{"formula": "tetragonal CsKSe", "sg": "P4/nmm, #129", "xc": "DFT (LDA)", "hole effective mass (harmonic mean over directions) [m_e]": 1.572}
{"formula": "hexagonal KLaSe2", "sg": "P6_3/mmc, #194", "xc": "WC", "hole effective mass (harmonic mean over directions) [m_e]": 1.142}
{"formula": "rhombohedral MgLu2HfO6", "sg": "R3, #146", "xc": "mBEEF", "remark": "doubtful", "hole effective mass (harmonic mean over directions) [m_e]": 2.420}
{"formula": "MgAl2Se4", "sg": "I422", "xc": "TASK", "hole effective mass (harmonic mean over directions) [m_e]": 0.773}
{"formula": "monoclinic La2YCu3O6", "sg": "C2/m, #12", "xc": "DFT-r2SCAN", "remark": "doubtful", "hole effective mass (harmonic mean over directions) [m_e]": 2.025}
{"formula": "monoclinic Ca2Bi2O7", "sg": "C2/m, #12", "xc": "r2SCAN+D3(BJ)", "remark": "doubtful", "hole effective mass (harmonic mean over directions) [m_e]": 2.565}
{"formula": "tetragonal NaCd2GaSe4", "sg": "I-42m, #121", "xc": "r2SCAN+D3(BJ)", "hole effective mass (harmonic mean over directions) [m_e]": 0.379, "highest Γ-point phonon frequency of the simulation cell [cm-1]": 252.8}
{"formula": "orthorhombic Be2HgSSe2", "sg": "Cmc2_1, #36", "xc": "DFT-r2SCAN", "hole effective mass (harmonic mean over directions) [m_e]": 0.444}
{"formula": "InAl3As2Sb2", "sg": "Pm", "xc": "DFT-PBEsol", "hole effective mass (harmonic mean over directions) [m_e]": 0.172, "Voigt–Reuss–Hill shear modulus [GPa]": 29.53, "E_VRH [GPa]": 75.80, "highest Γ-point phonon frequency of the simulation cell [cm-1]": 351.1, "Hill-averaged Poisson ratio": 0.283, "HV (empirical estimate) [GPa]": 4.460}
{"formula": "Mg5ZnTe3Se3", "sg": "R3", "xc": "DFT (LDA)", "hole effective mass (harmonic mean over directions) [m_e]": 0.370}
{"formula": "monoclinic YScAl2N4", "sg": "C2/m, #12", "xc": "DFT-r2SCAN", "hole effective mass (harmonic mean over directions) [m_e]": 0.476}
{"formula": "trigonal LaHfBiO6", "sg": "P312, #149", "xc": "TASK", "remark": "doubtful", "hole effective mass (harmonic mean over directions) [m_e]": 3.430}